{"formula": "elementary step Al(CH3)2* + CuCl* → Al(CH3)2Cl* + Cu* on Al-terminated θ-CuAl2(001)", "xc": "harmonic transition-state theory on r2SCAN+rVV10//rev-vdW-DF2", "remark": "the same calculation in rev-vdW-DF2 missed its lab check on barriers; the surface itself rearranges; the saddle is only one stage's, and another may be higher; DFT didn't follow the whole path", "log10 of the backward rate constant in s⁻¹ (300 °C, per site at unit coverages)": 8.6}
{"formula": "dissociation of MoO2Br2* into MoO2Br* and Br* on Si-terminated hexagonal MoSi2(10-11)", "xc": "harmonic transition-state theory on rev-vdW-DF2", "remark": "this method missed its lab check on barriers; the surface itself rearranges", "log10 of the backward rate constant in s⁻¹ (300 °C, per site at unit coverages)": 7.5}
{"formula": "N(CH3)2 ligand loss from Al(N(CH3)2)Br* to give AlBr* and N(CH3)2* on the Al-terminated (110) surface of Al3Ta", "xc": "harmonic transition-state theory on rev-vdW-DF2", "remark": "this method missed its lab check on barriers; the surface itself rearranges", "log10 of the backward rate constant in s⁻¹ (300 °C, per site at unit coverages)": 8.9}
{"formula": "dissociation step *cyclo[C(CH2CH3)(SiI)CHCHCHCH] → *EtC5H4 + *SiI on Ni2Si(100) (δ phase, Ni-terminated, axes b < a < c)", "xc": "harmonic transition-state theory on rev-vdW-DF2", "remark": "this method missed its lab check on barriers; a bond is so stretched that an adsorbate may be little more than its pieces; only an estimate, as no saddle converged", "log10 of the backward rate constant in s⁻¹ (300 °C, per site at unit coverages)": 3.6}
{"formula": "SiCl2I2* → SiCl2I* + I* on the Si-terminated tetragonal WSi2(112) surface", "xc": "harmonic transition-state theory on r2SCAN+rVV10//rev-vdW-DF2", "remark": "the same calculation in rev-vdW-DF2 missed its lab check on barriers", "log10 of the backward rate constant in s⁻¹ (300 °C, per site at unit coverages)": 5.0, "log10 of the reaction probability per collision from the gas (300 °C)": 0.0}
{"formula": "the reaction H2O* + O* → 2 OH* on Rh(211)", "xc": "harmonic transition-state theory on RPBE//rev-vdW-DF2", "remark": "the barrier may be too low, as DFT didn't follow the whole path", "log10 of the backward rate constant in s⁻¹ (300 °C, per site at unit coverages)": 6.3}
{"formula": "Al(C2H5)2(ads) + TiCl4(ads) → Al(C2H5)2Cl(ads) + TiCl3(ads) on Al-terminated γ-TiAl(110)", "xc": "harmonic transition-state theory on optB88-vdW//rev-vdW-DF2", "remark": "the same calculation in rev-vdW-DF2 missed its lab check on barriers; the program warned about an electronic state; a reactant or product has no intact minimum", "log10 of the backward rate constant in s⁻¹ (300 °C, per site at unit coverages)": 10.3}
{"formula": "the reaction SiCl4* → SiCl3* + Cl* on Co(0001)", "xc": "harmonic transition-state theory on RPBE//rev-vdW-DF2", "remark": "DFT didn't follow the whole path", "log10 of the backward rate constant in s⁻¹ (300 °C, per site at unit coverages)": -5.2, "log10 of the reaction probability per collision from the gas (300 °C)": -15.5}
{"formula": "reaction CoCp(CO)2* → Co(cyclo[CCHCHCHCH])(CO)2* + H* on Si-terminated CoSi2(111) precovered with 1.3 Co(Cp) per nm²", "case": "periodic surface cell of 1.49 square nanometres", "xc": "harmonic transition-state theory on r2SCAN+rVV10//rev-vdW-DF2", "remark": "the same calculation in rev-vdW-DF2 missed its lab check on clean surfaces' barriers", "log10 of the backward rate constant in s⁻¹ (300 °C, per site at unit coverages)": 5.1, "log10 of the reaction probability per collision from the gas (300 °C, if the layer doesn't block it)": 0.0}
{"formula": "BBr2* → BBr* + Br* on Mo(110)", "xc": "harmonic transition-state theory on RPBE//rev-vdW-DF2", "remark": "no saddle, as the path falls straight to the products; a reactant or product has no intact minimum", "log10 of the backward rate constant in s⁻¹ (300 °C, per site at unit coverages)": 2.2}
{"formula": "the reaction SiH3Cl* → SiH2Cl* + H* on Si-terminated C54-TiSi2(111) precovered with 17.6 Ti per nm²", "case": "1.36 nm² cell", "xc": "harmonic transition-state theory on r2SCAN+rVV10//rev-vdW-DF2", "remark": "the same calculation in rev-vdW-DF2 missed its lab check on clean surfaces' barriers; the program warned about an electronic state; an adsorbed state may be short-lived; the path may rise further; only an estimate, as no saddle converged; may be too fast, as any rise to the separated fragments isn't counted; a reactant or product has no intact minimum; further bonds break past the saddle", "log10 of the backward rate constant in s⁻¹ (300 °C, per site at unit coverages)": -14.5}
{"formula": "SiI3OCH3* → SiI2OCH3* + I* on the Si-terminated TaSi2(10-12) surface", "xc": "harmonic transition-state theory on rev-vdW-DF2", "remark": "this method missed its lab check on barriers; the surface itself rearranges", "log10 of the backward rate constant in s⁻¹ (300 °C, per site at unit coverages)": -4.4}
{"formula": "the reaction CH3CH(CH3)NCHCHNH* → CH3CH(CH3)NCHCHN* + H* on Ni/Si-terminated NiSi(111)", "xc": "harmonic transition-state theory on rev-vdW-DF2", "remark": "this method missed its lab check on barriers", "log10 of the backward rate constant in s⁻¹ (300 °C, per site at unit coverages)": 3.9, "log10 of the reaction probability per collision from the gas (300 °C)": 0.0}
{"formula": "reaction Al(CH3)2(Cp)* → Al(CH3)2* + (Cp)* on Al-terminated Al3Ti(110)", "xc": "harmonic transition-state theory on RPBE//rev-vdW-DF2", "remark": "a reactant or product has no intact minimum", "log10 of the backward rate constant in s⁻¹ (300 °C, per site at unit coverages)": 3.5}
{"formula": "reaction RuO3(OH)* + H* → RuO3* + H2O* on the Ru(10-11) surface", "xc": "harmonic transition-state theory on optB88-vdW//rev-vdW-DF2", "remark": "the same calculation in rev-vdW-DF2 missed its lab check on barriers; the saddle is only one stage's, and another may be higher; the barrier may be far too high, as the path may not begin at the reactant's lowest pose; the path may not begin at the reactant's pose; DFT didn't follow the whole path", "log10 of the backward rate constant in s⁻¹ (300 °C, per site at unit coverages)": 9.3}
{"formula": "SiH3* → SiH2* + H* on W(110)", "xc": "harmonic transition-state theory on rev-vdW-DF2", "remark": "this method missed its lab check on barriers", "log10 of the backward rate constant in s⁻¹ (300 °C, per site at unit coverages)": 8.9}